Compound, Symmetry, Case, Method, Remark, Result
AlB5N6, Cm, -, rev-vdW-DF2, -, mh* (harmonic average over directions) 0.978 m_e
SrCaSn2O6, P4/mmm, -, GGA-PBEsol, doubtful, mh* (harmonic average over directions) 0.983 m_e
La2YAl3O9, Cmmm, +2.4% biaxial strain in the (001) plane, GGA-PBE, doubtful, mh* (harmonic average over directions) 0.871 m_e
Lu4Ti3O12, R-3, (0001) plane strained biaxially by -2%, optB88-vdW, doubtful, mh* (harmonic average over directions) 1.088 m_e
InGaAlAs3, Pmm2, -, GGA-PBEsol, -, mh* (harmonic average over directions) 0.083 m_e
CaMgNH, I-4m2, -, mBJ, -, mh* (harmonic average over directions) 1.076 m_e
K2Li8TaNbO10, P1, +1.6% biaxial strain in the (010) plane, r²SCAN, -, mh* (harmonic average over directions) 2.391 m_e
α-Zr2N2S, -, (11-20) plane strained biaxially by +2.4%, GGA-PBEsol, -, mh* (harmonic average over directions) 0.418 m_e; strain energy per atom 13.14 meV/atom; mean in-plane stress (negative in compression) 6.222 GPa
LuYO3, P3m1, -, GGA-PBE, -, mh* (harmonic average over directions) 0.877 m_e; arithmetic mean of the Voigt and Reuss shear moduli 41.64 GPa; aggregate Young's modulus Y (VRH) 114.2 GPa; elastic constant C11 252.5 GPa; elastic constant C12 144.1 GPa
cristobalite-type BPO4, I-4, -, PBE+D3(BJ), doubtful, mh* (harmonic average over directions) 3.863 m_e
LiBeAs, P4/nmm, +1% [100] uniaxial strain, GLLB-SC, -, mh* (harmonic average over directions) 0.319 m_e
Na2SrSiS4, P-421m, -, GGA-PBEsol, doubtful, mh* (harmonic average over directions) 4.744 m_e
Ga4SeS3, P3m1, (0001) plane strained biaxially by +1%, PBE+D3(BJ), -, mh* (harmonic average over directions) 0.338 m_e; strain energy per atom 1.456 meV/atom; mean in-plane stress (negative in compression) 1.216 GPa
InAsO4, P3121, -, MS2, doubtful, mh* (harmonic average over directions) 5.052 m_e
SiCO4, C2221, at 15 GPa, DFT-LDA, -, mh* (harmonic average over directions) 1.643 m_e
karrooite (MgTi2O5), Cmcm, -1% biaxial strain in the (100) plane, SCAN, doubtful, mh* (harmonic average over directions) 1.037 m_e
Sn2GeSi3N8, Pm, +2.4% uniaxial strain along [001], r²SCAN, doubtful, mh* (harmonic average over directions) 3.878 m_e
Cs2Ge2Cl3Br3, P-4m2, -, GGA-PBEsol, -, mh* (harmonic average over directions) 0.045 m_e
MgCu2SnS4, I-4, -0.75% uniaxial strain along [001], PBE+D3(BJ), -, mh* (harmonic average over directions) 0.338 m_e
WSe3, P4/ncc, -, GFN1-xTB (tight binding), doubtful: it relaxed to a cell whose proportions differ from the given one's by over 8%, mh* (harmonic average over directions) 1.568 m_e; energy relative to the P-421m phase -242.1 meV/atom
ScInN2, Pna21, -, WC, doubtful, mh* (harmonic average over directions) 2.056 m_e
GeSi4, R3m, -1.5% [11-20] uniaxial strain, GGA-PBE, -, mh* (harmonic average over directions) 0.190 m_e
CsRbClI, P4mm, (001) plane strained biaxially by -3.6%, optB88-vdW, doubtful, mh* (harmonic average over directions) 1.140 m_e
cubic perovskite BaZrO3, -, -1.2% [111] uniaxial strain, DFT-LDA, -, mh* (harmonic average over directions) 1.198 m_e; strain energy per atom 1.557 meV/atom; axial stress under uniaxial loading (tensile positive) -2.778 GPa
ScCu2InO4, C2/m, (010) plane strained biaxially by +2%, GGA-PBEsol, doubtful, mh* (harmonic average over directions) 4.482 m_e
Rb2S3, Cmc21, -, TPSS, -, mh* (harmonic average over directions) 3.312 m_e
MgCd2ZnTe4, I-4, (001) plane strained biaxially by -0.5%, GGA-PBE, -, mh* (harmonic average over directions) 0.223 m_e; strain energy per atom 0.282 meV/atom; mean in-plane stress (negative in compression) -0.215 GPa
Cd4S3Se, P-43m, -2% [110] uniaxial strain, GLLB-SC, -, mh* (harmonic average over directions) 0.353 m_e
ScVAs2Cl2, Pm, -, PBE+D3(BJ), doubtful, mh* (harmonic average over directions) 1.610 m_e
ZrBr4, P2/c, (001) plane strained biaxially by +3%, DFT-LDA, doubtful, mh* (harmonic average over directions) 1.092 m_e
Cs3BrI2, C2/m, (010) plane strained biaxially by +1%, GGA-PBEsol, -, mh* (harmonic average over directions) 1.082 m_e; strain energy per atom 0.617 meV/atom; mean in-plane stress (negative in compression) 0.237 GPa
Mg2SiO4, P-3m1, +1% [0001] uniaxial strain, PBE+D3(BJ), -, mh* (harmonic average over directions) 3.617 m_e